Simulation summary

the gas-phase ion-pair formation e⁻ + Co(OMe) → Co⁺ + OCH3⁻ + e⁻ was studied in B2GP-PLYP-D3(BJ)//ωB97X-D3(BJ) (remark: not checked against measurements; a ground state's spin is unsure), where its thermochemical threshold Eth(0 K) equals 8.50 eV.
the decomposition of Si2H6* into SiH3SiH2* and H* over Si-terminated C54 TiSi2(111) with CH3CH(CH3)O preadsorbed at 4.4 × 10¹⁴ cm⁻² (simulation cell of 1.36 nm² in the surface plane) was studied in optB88-vdW//rev-vdW-DF2 (remark: not checked against measurements; the surface itself rearranges; the layer rearranges into a lower form than its reference; an adsorbed state may be short-lived; the layer rearranges into a higher form than its reference, and a lower one may exist; the layer has a lower arrangement that the search missed; the search may have missed a lower arrangement of the layer), where its ΔE of reaction with adsorbates at infinite separation equals 0.47 eV.
The band of the O-H stretch of OH bonded to two Zr (one mode per cell) at the reacting site before the step O-H* + SiMe3(NMe2) → O-SiMe3* + HNMe2 on hydroxylated monoclinic ZrO2(-111), with 4.5 bridging OH per nm² (1.3 nm² cell) was studied in rev-vdW-DF2 (remark: not checked against measurements), where its infrared intensity per cell for polarization perpendicular to the surface equals 8.6 km/mol.
Within DFT (r2SCAN), a Ga atom (with a share of the trapped electrons; neighbours O at 1.88, 1.88 and 1.88 Å; nearest metal In at 2.97 Å; 1.67 Å from the defect) at an O vacancy (charge 0; the missing O was bonded to 2 In and 1 Ga; nearest metals Ga at 1.7 Å, In at 1.9 Å, In at 2.0 Å, Ga at 3.7 Å and In at 3.7 Å) in amorphous In-Ga oxide (In:Ga = 1:1) (remark: such values missed their lab check; a learned potential made the glass; the structure isn't a minimum in HSE06) is found to have a ⁷¹Ga quadrupole coupling C_Q (eQV_zz/h) of 12.8 MHz and an asymmetry parameter η of the electric field gradient tensor of 0.52.
the reaction CH2C(O)CHC(CH2)O* → CH2CCHC(CH2)O* + O* on Mo(111) was studied in RPBE//rev-vdW-DF2 (remark: not checked against measurements), where its ΔE of reaction with adsorbates at infinite separation equals -0.63 eV.
Si(CH3)(N(C(CH3)(NCH3))(CH3)) in the adsorbed state on the (111) face of Ir was studied in RPBE//rev-vdW-DF2 (remark: the same calculation in rev-vdW-DF2 missed its lab check), where its ΔE_form (ref. CH4(g), NH3(g), SiH4(g), H2(g)) equals 3.98 eV.
An isolated 2.97 nm thick (101) slab of WSi2 (I4/mmm, No. 139) (30-atomic-layer slab, both surfaces Si-terminated, unrelaxed spacing of 0.99 Å to the subsurface W layer, T = 300 K, transport along [1-1-1]) was studied in DFT (r2SCAN) (remark: not checked against measurements), where its ballistic conductance normalised to width equals 9.36 G₀/nm, its ballistic electrical conductance divided by cross-section area equals 0.244 ×10¹⁵ S/m², its ballistic conductance per unit area relative to bulk equals 1.60 and its CRTA conductivity divided by the bulk value at identical τ equals 0.759.
initially bare Au(100), after adsorbing 11.9 Br per nm² (1.34 nm² cell) was studied in r2SCAN+rVV10 (remark: a rebuilt layer, which a real surface needn't reach; from a provisional projection), where its mean ICOHP in the starting surface of the gold–gold back bonds that remain intact, surface Au subsequently bonded to 1 added Br equals -0.68 eV and its mean ICOHP of the intact Au–Au back bonds after modification, for surface Au bonded to 1 added Br equals -0.70 eV.
Within harmonic transition-state theory on rev-vdW-DF2, the reaction CH3Cl* → CH3* + Cl* on Al-terminated θ-CuAl2(001) (remark: this method missed its lab check on barriers) is found to have a log₁₀ of the forward rate constant kf (s⁻¹) at 200 °C of 8.9, a log₁₀ of the forward rate constant kf (s⁻¹) at 300 °C of 9.7, a log₁₀ of the forward rate constant kf (s⁻¹) at 400 °C of 10.2, a log₁₀(k_−1/s⁻¹), reverse step, per site with θ = 1 for each reacting adsorbate, T = 300 °C of -7.7 and a log10 of the reaction probability per gas-surface collision at 300 °C of -2.2.
Within PBEsol ΔSCF on r2SCAN+rVV10 geometries, a Si atom (in SiH3; bonded to 3 H, and to Si of the surface) of reacted SiH3(NMe2) (split into SiH3 (on Si) and C2H6N (on Si)) on bare Si(100) p(2×2) surface with tilted dimers (surface coverage 0.85 nm⁻²) (remark: not checked against measurements; other products may be lower) is found to have a core-level Si 2p3/2 binding-energy shift (relative to Si bonded to 3 H and N in gaseous SiH3(NMe2)) of -1.72 eV.
Within r2SCAN + Boltzmann transport with a constant mean free path, Ba2Pd5Ge4 (Cmce) (r2SCAN structure, axes c < a < b) (remark: this method missed its lab check; the bands' parts of the mean Hall coefficient nearly cancel, so unequal scattering could change even its sign; so anisotropic that a polycrystal's value can lie far from the mean) is found to have an ordinary RH (B ∥ a, B → 0, 295 K) of -0.951 ×10⁻¹⁰ m³/C, an ordinary Hall effect (OHE) coefficient in a weak b-axis magnetic field at 295 K (negative for electrons) of 4.66 ×10⁻¹⁰ m³/C, a low-field ordinary RH (295 K, H ∥ c) of 2.17 ×10⁻¹⁰ m³/C and a direction-averaged ordinary low-field Hall coefficient RH at 295 K (negative for electrons) of 1.96 ×10⁻¹⁰ m³/C.
A Cl atom (in ClH2Si; bonded to Si, and to Si of the surface) of reacted SiH2Cl2 (split into ClH2Si (on N and Si) and Cl (on Si)) on bare (0001) face of beta-Si3N4 (surface coverage 0.67 nm⁻²) was studied in r2SCAN ΔSCF on r2SCAN+rVV10 geometries (remark: its lab check passed, but had no case like this; the surface is metastable, as it has a lower form; other products may be lower), where its Cl 2p3/2 core-electron binding energy (CEBE) from the adsorbate-free substrate's vacuum level on a scale anchored to one measured line equals 206.56 eV.
Within DFT (r2SCAN), diffusion of the Si self-interstitial along the Σ3 (111)[1-10] symmetric tilt grain boundary in fluorite NiSi2 (remark: not checked against measurements; the defect's lowest form includes an antisite, and might come apart) is found to have a minimum migration barrier over directions, relative to the bulk value of -0.08 eV and a migration barrier in the easiest direction minus the bulk's, plus the segregation energy of -4.06 eV.
C substituting for one Co atom at a depth of 4.1 Å in Al/Co-terminated CoAl(110) (optimized geometry has C off its nominal site) was studied in rev-vdW-DF2, where its signed vertical distance of C above the clean slab's top atoms equals -3.43 Å, its C offset from the lattice site equals 0.97 Å, its nearest C–Co separation equals 1.89 Å, its nearest C–Al separation equals 2.08 Å, its Bader charge of the carbon atom equals -1.92 e and its max. host atom displacement equals 0.09 Å.
The point defect Y_Si in alpha-quartz SiO2 (charge +1, spin 1, about C1 symmetry, nucleus: O with 1 Si at 1.67 Å and 1 Y at 2.38 Å, 2.84 Å from the atom with the most spin) was studied in PBEsol on HSE06 geometries (remark: a lower, rearranged state exists), where its ¹⁷O isotropic hyperfine coupling constant equals -12.1 MHz, its axial component of the ¹⁷O hyperfine tensor, (A∥ − A_iso)/2 equals -44.7 MHz, its CQ(¹⁷O) equals -8.72 MHz and its Voronoi spin population of the atom equals 0.600 electrons.
the polar dissociation of an isolated NbO(OH)3 molecule to NbO(OH)2⁺ and OH⁻ by electron impact was studied in CCSD(T)//ωB97X-D3(BJ) (remark: not checked against measurements), where its thermochemical threshold Eth(0 K) equals 11.00 eV.
migration of H atoms along the symmetric Σ7 [-111] tilt grain boundary on the (321) plane in fcc Rh was studied in DFT-PBEsol (remark: the same calculation in r2SCAN missed its lab check), where its interstitial H migration energy along [-111] equals 0.18 eV and its interstitial H migration energy along [1-45] equals 0.30 eV.
gaseous Al(OMe)2 (name: dimethoxoaluminium) was studied in ωB97X-D3(BJ), where its Al(center)–O(ligand) distance equals 1.695 Å and its O–Al–O angle equals 118 degrees.
Within rev-vdW-DF2, the CHC adlayer on the Ni/Si-terminated NiSi(010) surface (b < a < c) (simulation cell of 1.16 nm² in the surface plane) (remark: the surface itself rearranges; at best metastable in rev-vdW-DF2; may be far too high, as forms that rebuild the surface were set aside) is found to have a work function at an adsorbate density of 12.1 nm⁻² of 3.25 eV and a layer-averaged Bader charge of the adsorbates at a surface density of 12.1 nm⁻² of -1.08 e.
Within r2SCAN molecular dynamics, the recoil ejection of Hf from the surface of rearranged form of bare monoclinic HfO2(001) (Hf sitting 0.92 Å below the top atom, 5-fold coordinated to substrate O, one run after a 15.09 eV kick straight out along the normal, lateral cell area 1.06 nm², 0 K) (remark: may be off, as the trajectory didn't conserve energy well) is found to have a kinetic energy of Hf along the surface normal at t = 136.87 fs of 2.22 eV, a kinetic energy of Hf along the surface normal at t = 174.1 fs of 1.39 eV and a kinetic energy of Hf along the surface normal at t = 217.67 fs of 1.11 eV.
Within LAK on r2SCAN geometries, an H atom (neighbours Ga at 1.65 Å (which has 3 O), Zn at 1.74 Å (3 O); nearest O at 2.40 and 2.59 Å) at an O vacancy holding one H (charge +1; as H on metal; the missing O was bonded to 1 Ga and 2 Zn; nearest metals Ga at 1.9 Å, Zn at 2.1 Å, Zn at 2.2 Å, Zn at 3.0 Å and Ga at 3.0 Å) in reduced-density amorphous InGaZnO4 (ρ = 5.24 g cm⁻³) (remark: such values missed their lab check, which had only other elements; a learned potential made the glass; includes a lasting rearrangement of the glass) is found to have a ²H quadrupole coupling C_Q (eQV_zz/h) of 0.088 MHz and an asymmetry parameter η of the electric field gradient tensor of 0.11.
The reaction Si-CH3 + HBr → Si-Br + CH4 of one molecule with one Si-CH3 bond in organosilicate glass (SiCOH) with two methyl groups to three Si (modelled as Si27C18O45H54) (at one 1.85 Å bond picked as typical, with the attacked Si bonded to 3 O and 1 C, and the leaving C to 3 H and 1 Si at angles of 108°, 112° and 113° to the bond) was studied in r2SCAN+rVV10 (remark: this method missed its lab check on reaction energies; the glass is a bond-switching model), where its Gibbs energy of reaction ΔrG (25 °C, by-product as a free gas, all partial pressures 1 bar) equals -0.88 eV, its Gibbs energy of reaction ΔrG (400 °C, by-product as a free gas, all partial pressures 1 bar) equals -0.81 eV and its Gibbs energy of reaction ΔrG (900 °C, by-product as a free gas, all partial pressures 1 bar) equals -0.70 eV.
An isolated [100] wire in vacuum, 0.78 nm in diameter, of CoSi (P2_13, No. 198) (20 atoms per unit cell, composition Co10Si10) was studied in DFT (r2SCAN) (remark: magnetic here, unlike the bulk, perhaps spuriously; functionals differ widely on its moments), where its max. site magnetic moment equals 1.23 μB, its min. on-site moment μ_min (negative if antiparallel to μ_max) equals -0.06 μB and its summed site magnetic moments Σm_i per 20-atom cell equals 6.06 μB.
Within r2SCAN+rVV10, an O atom (bonded to 3 Ru of the surface; one of 2 alike) of reacted O2 (split into 2 × O (on Ru)) on (2×2)-O/Ru(0001) (0.25 ML, hcp hollow) (surface coverage 0.99 nm⁻²) (remark: other products may be lower) is found to have a shortest O–Ru bond length to the surface of 1.98 Å, a maximum bond length r_max(O–Ru_surf) of 2.01 Å and a vertical distance above the highest heavy atom of the adsorbate-free surface of 0.2 Å.